[PBE] Pb2O3 (P21/c), (010) surface, 11.5 Å film: average distance from each atom to its closest neighbor = 2.183 Å, slab thickness between the outermost nuclei = 10.80 Å, minimum distance between any two atoms = 2.060 Å
[LDA] lanthanum yttrium telluride LaYTe6 (Amm2), atomically thin sheet, 2 layers: average DOS within approximately ±0.2 eV of the Fermi level = 0.244 states/eV per atom
[PBE] ZnBi (Pbca), (001) surface, 12.7 Å film (remark: doubtful): vacuum work function = 4.02 eV
[CHGNet 0.3.0 (machine-learned potential)] iron arsenic sulfide(100) surface (P2_1/c), 10.4 Å film: specific surface energy = 0.70 J/m^2
[PBE+D3(BJ)] BiSbTe3 (R3m), atomically thin sheet, 1 layer: IP = 5.09 eV
[HSEsol] In6PAs5 (Cm), neutral P-on-As antisite (site 4 of 5), 36-atom cell: theoretical largest Eg near the Fermi energy = 0.457 eV, theoretical highest occupied to lowest unoccupied eigenvalue gap = 0.457 eV
[LDA] Ti2SiGe, (010)-oriented slab, about 7 Å thick (on the ordered crystal's own axes), with Pt for the outermost Ge: vacuum work function = 4.29 eV
[PBEsol] Si3Ge(010) surface (Cc), 13.4 Å film, hydrogen-capped: slab thickness between the outermost non-H nuclei = 11.29 Å, closest contact distance among atoms other than hydrogen = 2.315 Å